Simulation summary

harmonic transition-state theory on r2SCAN+rVV10//rev-vdW-DF2 gives splitting of chemisorbed CH$_3$CHCH$_2$N(CH$_3$)CH$_3$ into adsorbed CH$_3$N(CH$_3$)CH$_2$CHCH$_2$ and a hydrogen adatom on Al-terminated θ-CuAl$_2$(001) (remark: the same calculation in rev-vdW-DF2 missed its lab check on barriers) a log10 of the forward rate constant in s⁻¹ (200 °C) of -2.5, a log10 of the forward rate constant in s⁻¹ (300 °C) of 0.2, a log10 of the forward rate constant in s⁻¹ (400 °C) of 2.2 and a log10 of the backward rate constant in s⁻¹ (300 °C, per site at unit coverages) of 4.0.

harmonic transition-state theory on r2SCAN+rVV10//rev-vdW-DF2 predicts that the reaction CF3C(O)CO* → CF3CO* + CO* on Rh(211) (remark: the same calculation in rev-vdW-DF2 missed its lab check on barriers; the slab's lower magnetic state isn't used) has a log10 of the forward rate constant in s⁻¹ (200 °C) of 9.0, a log10 of the forward rate constant in s⁻¹ (300 °C) of 9.7, a log10 of the forward rate constant in s⁻¹ (400 °C) of 10.2 and a log10 of the backward rate constant in s⁻¹ (300 °C, per site at unit coverages) of -1.2.

harmonic transition-state theory on rev-vdW-DF2 predicts that the surface reaction cyclo[CH(SiCl$_2$)CHCHCHCH](ads) → cyclo[CH(SiCl)CHCHCHCH](ads) + Cl(ads) on IrSi(011) (Si termination, b < a < c setting) (remark: this method missed its lab check on barriers) has a log10 of the forward rate constant in s⁻¹ (200 °C) of 8.7, a log10 of the forward rate constant in s⁻¹ (300 °C) of 9.4, a log10 of the forward rate constant in s⁻¹ (400 °C) of 9.9 and a log10 of the backward rate constant in s⁻¹ (300 °C, per site at unit coverages) of 8.8.

harmonic transition-state theory on optB88-vdW//rev-vdW-DF2 gives the reaction WO2Cl* → WOCl* + O* on Si-terminated tetragonal WSi2(112) (remark: the same calculation in rev-vdW-DF2 missed its lab check on barriers; the saddle has no imaginary mode on a rigid slab) a log10 of the forward rate constant in s⁻¹ (200 °C) of 1.2, a log10 of the forward rate constant in s⁻¹ (300 °C) of 3.3 and a log10 of the forward rate constant in s⁻¹ (400 °C) of 4.7.

harmonic transition-state theory on RPBE//rev-vdW-DF2 gives cyclo[C(CH$_2$CH$_3$)(O)CHCHCHCH]_ad + O_ad → cyclo[C(CH$_2$CH$_3$)(O)CCHCHCH]_ad + OH_ad on the (10-15) surface of Ru a log10 of the forward rate constant in s⁻¹ (200 °C, per site at unit coverages) of -5.3, a log10 of the forward rate constant in s⁻¹ (300 °C, per site at unit coverages) of -2.1, a log10 of the forward rate constant in s⁻¹ (400 °C, per site at unit coverages) of 0.2 and a log10 of the backward rate constant in s⁻¹ (300 °C, per site at unit coverages) of 1.4.

harmonic transition-state theory on optB88-vdW//rev-vdW-DF2 gives the reaction H2* → 2 H* on Al/Ni-terminated NiAl(110) precovered with 8.5 O per nm² (simulation cell of 0.94 nm² in the surface plane) (remark: the same calculation in rev-vdW-DF2 missed its lab check on clean surfaces' barriers) a log10 of the forward rate constant in s⁻¹ (200 °C) of 5.5, a log10 of the forward rate constant in s⁻¹ (300 °C) of 6.3, a log10 of the forward rate constant in s⁻¹ (400 °C) of 7.0, a log10 of the backward rate constant in s⁻¹ (300 °C, per site at unit coverages) of 11.5 and a log10 of the reaction probability per collision from the gas (300 °C, if the layer doesn't block it) of -5.6.

harmonic transition-state theory on RPBE//rev-vdW-DF2 predicts that the reaction Al(CH3CH(CH2)CH3)2(Cp)* → Al(CH3CH(CH2)CH3)(Cp)* + CH3CH(CH2)CH3* on Al/Co-terminated CoAl(110) has a log10 of the forward rate constant in s⁻¹ (200 °C) of 8.3, a log10 of the forward rate constant in s⁻¹ (300 °C) of 9.0, a log10 of the forward rate constant in s⁻¹ (400 °C) of 9.6 and a log10 of the reaction probability per collision from the gas (300 °C) of -8.1.

harmonic transition-state theory on r2SCAN+rVV10//rev-vdW-DF2 gives the surface reaction CH$_3$NH_ads → CH$_2$NH_ads + H_ads on single-crystal Mo(110) (remark: the same calculation in rev-vdW-DF2 missed its lab check on barriers) a log10 of the forward rate constant in s⁻¹ (200 °C) of 7.3, a log10 of the forward rate constant in s⁻¹ (300 °C) of 8.3, a log10 of the forward rate constant in s⁻¹ (400 °C) of 8.9 and a log10 of the backward rate constant in s⁻¹ (300 °C, per site at unit coverages) of 1.1.

harmonic transition-state theory on optB88-vdW//rev-vdW-DF2 predicts that the reaction CH3OH* → CH3O* + H* on Ni/Si-terminated NiSi(010) (axes b < a < c) (remark: the same calculation in rev-vdW-DF2 missed its lab check on barriers) has a log10 of the forward rate constant in s⁻¹ (200 °C) of 12.7, a log10 of the forward rate constant in s⁻¹ (300 °C) of 12.7, a log10 of the forward rate constant in s⁻¹ (400 °C) of 12.7, a log10 of the backward rate constant in s⁻¹ (300 °C, per site at unit coverages) of 2.8 and a log10 of the reaction probability per collision from the gas (300 °C) of 0.0.

harmonic transition-state theory on optB88-vdW//rev-vdW-DF2 predicts that SiClCH3* → CH3* + SiCl* on Si-terminated C54-TiSi2(111) (remark: the same calculation in rev-vdW-DF2 missed its lab check on barriers) has a log10 of the forward rate constant in s⁻¹ (200 °C) of -1.0, a log10 of the forward rate constant in s⁻¹ (300 °C) of 1.4, a log10 of the forward rate constant in s⁻¹ (400 °C) of 3.1 and a log10 of the backward rate constant in s⁻¹ (300 °C, per site at unit coverages) of 6.2.

harmonic transition-state theory on r2SCAN+rVV10//rev-vdW-DF2 gives *Al(C$_2$H$_5$)Cl → *Al(C$_2$H$_5$) + *Cl on Al$_3$Ti(110) (Al-terminated) (remark: the same calculation in rev-vdW-DF2 missed its lab check on barriers) a log10 of the forward rate constant in s⁻¹ (200 °C) of 10.0, a log10 of the forward rate constant in s⁻¹ (300 °C) of 10.5, a log10 of the forward rate constant in s⁻¹ (400 °C) of 10.8 and a log10 of the backward rate constant in s⁻¹ (300 °C, per site at unit coverages) of 12.3.

harmonic transition-state theory on optB88-vdW//rev-vdW-DF2 gives dissociation of surface-bound cyclo[C(CH$_2$CH$_3$)(SiI$_2$)CHCHCHCH] into cyclo[C(CH$_2$CH$_3$)(SiI)CHCHCHCH]* and I* on CoSi$_2$(111) terminated by Si (remark: the same calculation in rev-vdW-DF2 missed its lab check on barriers; the saddle has no imaginary mode on a rigid slab) a log10 of the forward rate constant in s⁻¹ (200 °C) of 12.2, a log10 of the forward rate constant in s⁻¹ (300 °C) of 12.2, a log10 of the forward rate constant in s⁻¹ (400 °C) of 12.3 and a log10 of the backward rate constant in s⁻¹ (300 °C, per site at unit coverages) of 7.7.

harmonic transition-state theory on r2SCAN+rVV10//rev-vdW-DF2 gives the elementary step CH$_3$C(CH$_2$)(CH$_3$)N* → CH$_3$C(CH$_2$)CH$_3$* + N* over the nitrogen-terminated (10-11) facet of ε-phase TaN (remark: the same calculation in rev-vdW-DF2 missed its lab check on barriers) a log10 of the forward rate constant in s⁻¹ (200 °C) of 5.6, a log10 of the forward rate constant in s⁻¹ (300 °C) of 7.0, a log10 of the forward rate constant in s⁻¹ (400 °C) of 8.0 and a log10 of the backward rate constant in s⁻¹ (300 °C, per site at unit coverages) of 2.1.

harmonic transition-state theory on RPBE//rev-vdW-DF2 predicts that the reaction Co(iPr-amd)2* + O* → Co(iPr-amd)* + CH3CH(CH3)NC(CH3)(O)NCH(CH3)CH3* on Co(0001) (iPr-amd: N,N'-diisopropylacetamidinate) (remark: the barrier may be far too high, as the path may not begin at the reactant's lowest pose; only an estimate, as no saddle converged) has a log10 of the forward rate constant in s⁻¹ (200 °C, per site at unit coverages) of -31.1, a log10 of the forward rate constant in s⁻¹ (300 °C, per site at unit coverages) of -23.8, a log10 of the forward rate constant in s⁻¹ (400 °C, per site at unit coverages) of -18.7 and a log10 of the backward rate constant in s⁻¹ (300 °C, per site at unit coverages) of -15.4.

harmonic transition-state theory on r2SCAN+rVV10//rev-vdW-DF2 predicts that the surface reaction CH$_3$CH$_2$CH$_2$C_ads → CH$_2$CH$_2$CH$_2$C_ads + H_ads on single-crystal Ir(111) (remark: the same calculation in rev-vdW-DF2 missed its lab check on barriers) has a log10 of the forward rate constant in s⁻¹ (200 °C) of 6.8, a log10 of the forward rate constant in s⁻¹ (300 °C) of 7.7, a log10 of the forward rate constant in s⁻¹ (400 °C) of 8.3 and a log10 of the backward rate constant in s⁻¹ (300 °C, per site at unit coverages) of 6.6.

harmonic transition-state theory on r2SCAN+rVV10//rev-vdW-DF2 gives dissociation of surface-bound cyclo[CH(SiI$_2$)CHCHCHCH] into cyclo[CH(SiI)CHCHCHCH]* and I* on NbSi$_2$(10-12) terminated by Si (remark: the same calculation in rev-vdW-DF2 missed its lab check on barriers; a bond is so stretched that an adsorbate may be little more than its pieces) a log10 of the forward rate constant in s⁻¹ (200 °C) of 10.2, a log10 of the forward rate constant in s⁻¹ (300 °C) of 10.5 and a log10 of the forward rate constant in s⁻¹ (400 °C) of 10.8.

harmonic transition-state theory on RPBE//rev-vdW-DF2 gives the ring cleavage of cyclo[CH$_2$CHCHCHCHCH]* to give CH$_2$CHCHCHCHCH* on the (111) facet of Cu a log10 of the forward rate constant in s⁻¹ (200 °C) of -6.3, a log10 of the forward rate constant in s⁻¹ (300 °C) of -2.9, a log10 of the forward rate constant in s⁻¹ (400 °C) of -0.5 and a log10 of the backward rate constant in s⁻¹ (300 °C) of 3.5.

harmonic transition-state theory on rev-vdW-DF2 predicts that the reaction RuI3* → RuI2* + I* on Ru/Si-terminated CsCl-type RuSi(110) (remark: this method missed its lab check on barriers) has a log10 of the forward rate constant in s⁻¹ (200 °C) of 10.2, a log10 of the forward rate constant in s⁻¹ (300 °C) of 10.6, a log10 of the forward rate constant in s⁻¹ (400 °C) of 10.9 and a log10 of the backward rate constant in s⁻¹ (300 °C, per site at unit coverages) of 10.6.

harmonic transition-state theory on optB88-vdW//rev-vdW-DF2 predicts that SiClCH3* → CH3* + SiCl* on Co/Si-terminated CoSi(100) (remark: the same calculation in rev-vdW-DF2 missed its lab check on barriers) has a log10 of the forward rate constant in s⁻¹ (200 °C) of 1.8, a log10 of the forward rate constant in s⁻¹ (300 °C) of 3.8, a log10 of the forward rate constant in s⁻¹ (400 °C) of 5.2 and a log10 of the backward rate constant in s⁻¹ (300 °C, per site at unit coverages) of 6.4.

harmonic transition-state theory on optB88-vdW//rev-vdW-DF2 predicts that the reaction Mo((CH3)3CN)2(N(CH3)2)(NH3)* → Mo((CH3)3CN)2(N(CH3)2)(NH2)* + H* on Mo/N-terminated β-Mo2N(001) (remark: the same calculation in rev-vdW-DF2 missed its lab check on barriers; the program warned about an electronic state; only an estimate, as no saddle converged) has a log10 of the forward rate constant in s⁻¹ (200 °C) of 7.5, a log10 of the forward rate constant in s⁻¹ (300 °C) of 8.3, a log10 of the forward rate constant in s⁻¹ (400 °C) of 8.9 and a log10 of the backward rate constant in s⁻¹ (300 °C, per site at unit coverages) of -4.6.

harmonic transition-state theory on RPBE//rev-vdW-DF2 gives the surface reaction CH$_3$N(C)CH$_2$C_ads → CH$_3$N(C)CHC_ads + H_ads on single-crystal Ni(111) a log10 of the forward rate constant in s⁻¹ (200 °C) of 2.0, a log10 of the forward rate constant in s⁻¹ (300 °C) of 3.9, a log10 of the forward rate constant in s⁻¹ (400 °C) of 5.2 and a log10 of the backward rate constant in s⁻¹ (300 °C, per site at unit coverages) of 3.3.

harmonic transition-state theory on r2SCAN+rVV10//rev-vdW-DF2 predicts that CH$_2$CH* → CH$_2$C* + H* on Al/Sc-terminated Al$_3$Sc(111) (remark: the same calculation in rev-vdW-DF2 missed its lab check on barriers) has a log10 of the forward rate constant in s⁻¹ (200 °C) of 3.1, a log10 of the forward rate constant in s⁻¹ (300 °C) of 4.9, a log10 of the forward rate constant in s⁻¹ (400 °C) of 6.2 and a log10 of the backward rate constant in s⁻¹ (300 °C, per site at unit coverages) of 3.1.

harmonic transition-state theory on r2SCAN+rVV10//rev-vdW-DF2 gives CH$_3$C(CH$_3$)O* → CH$_3$C(CH$_2$)O* + H* on N/Ti-terminated TiN(100) (remark: the same calculation in rev-vdW-DF2 missed its lab check on barriers) a log10 of the forward rate constant in s⁻¹ (200 °C) of 2.7, a log10 of the forward rate constant in s⁻¹ (300 °C) of 4.6, a log10 of the forward rate constant in s⁻¹ (400 °C) of 6.0, a log10 of the backward rate constant in s⁻¹ (300 °C, per site at unit coverages) of 3.0 and a log10 of the reaction probability per collision from the gas (300 °C) of -2.6.

harmonic transition-state theory on RPBE//rev-vdW-DF2 gives the reaction NiCp2* → Ni(Cp)* + (Cp)* on Ni-terminated δ-Ni2Si(100) (axes b < a < c) (remark: DFT didn't follow the whole path; the saddle is mainly another motion than the bond's breaking) a log10 of the forward rate constant in s⁻¹ (200 °C) of 2.0, a log10 of the forward rate constant in s⁻¹ (300 °C) of 3.9, a log10 of the forward rate constant in s⁻¹ (400 °C) of 5.2, a log10 of the backward rate constant in s⁻¹ (300 °C, per site at unit coverages) of -10.4 and a log10 of the reaction probability per collision from the gas (300 °C) of -10.8.